formula; symmetry; case; theory; remark; result
AgHg2GaSe3S; Cm; -; AM05; doubtful: it includes the strain energy of another functional's geometry; formation energy -0.32 eV atom⁻¹
InGa₅Sb₆; P3m1, trigonal; -; HSE; -; "computed minimum direct band gap 0.438 eV; hole conductivity effective mass (directional harmonic mean) 0.086 m0"
NbCu2; I4/mmm; on the lattice of NbPt2; GGA-PBEsol; -; "electronic DOS in a window of about ±0.2 eV centered on the Fermi energy 1.065 states/eV per atom; ⟨v_F⟩ 2.775 10⁵ m/s"
Ti₃Nb₂Cu; P4/mmm, tetragonal; -; HSE; -; electronic DOS in a window of about ±0.2 eV centered on the Fermi energy 1.123 states/eV per atom
TaTi₂Ru₃; P4/mmm, tetragonal; -; r²SCAN; -; "a 3.092 angstrom; lattice parameter c 9.305 angstrom; crystallographic density D_x 10.82 g/cm^3; average nearest-neighbor distance 2.672 angstrom"
Cu₃S₂; R32, rhombohedral; on the lattice of Pd3S2; GGA-PBEsol; -; "intraband plasma frequency ω_p (isotropic average) 2.630 eV; Drude plasma frequency for light polarized in the basal plane 2.839 eV; c-axis Drude plasma frequency 2.153 eV; ⟨ρλ⟩ (orientational average) 12.40 10⁻¹⁶ Ω m²; (ρλ)_ab 10.54 10⁻¹⁶ Ω m²; ρλ along the c-axis 19.13 10⁻¹⁶ Ω m²"
LuAl; Pm-3m, cubic; -; GAM; -; "elastic constant C44 99.91 GPa; polycrystalline Poisson's ratio ν (Hill average) 0.237"
Au₂SiSe₃; Imm2, orthorhombic; -; r²SCAN; -; electronic DOS in a window of about ±0.2 eV centered on the Fermi energy 0.213 states/eV per atom
Ni₅AlAs; P4/mmm, tetragonal; -; SevenNet-l3i5 (machine-learned potential); -; "shear modulus (VRH average) 55.79 GPa; Hill Young's modulus E_H 151.8 GPa; elastic constant C11 236.0 GPa; elastic constant C12 146.1 GPa; elastic constant C13 163.5 GPa; elastic constant C33 214.1 GPa"
Li₃PTeSe₃; Cm, monoclinic; -; DFT-LDA; -; electron effective mass 0.80 m0
VPd5; Cmmm; -; GGA-PBEsol; -; magnetic moment 0.09 μB/atom
TaIrCoAl; P4mm, tetragonal; -; GGA-PBEsol; -; "⟨ρλ⟩ (orientational average) 9.042 10⁻¹⁶ Ω m²; (ρλ)_ab 8.977 10⁻¹⁶ Ω m²; ρλ along the c-axis 9.173 10⁻¹⁶ Ω m²; polycrystalline Poisson's ratio ν (Hill average) 0.293; isotropic aggregate V_P 5.314 km s⁻¹; polycrystalline transverse sound velocity 2.877 km s⁻¹"
L11 PtCu; R-3m; -; MEAM (force field); without LO-TO splitting; highest optical phonon frequency at Γ 170 cm-1
B₂Al₂P₃As; P3m1, trigonal; -; GGA-PBEsol; doubtful; "average ε_∞ 10.20; long-wavelength index of refraction (isotropic average) 3.194"
RhIr₂Al₄; R-3m, rhombohedral; -; GGA-PBEsol; -; "electronic DOS in a window of about ±0.2 eV centered on the Fermi energy 0.422 states/eV per atom; shear modulus (VRH average) 81.07 GPa; Hill Young's modulus E_H 212.8 GPa; elastic constant C11 319.8 GPa; elastic constant C12 131.7 GPa; elastic constant C13 128.2 GPa"
Au₅AgZn; P4/mmm, tetragonal; -; GGA-PBEsol; -; electrical resistivity at 300 K 6.3 uOhm cm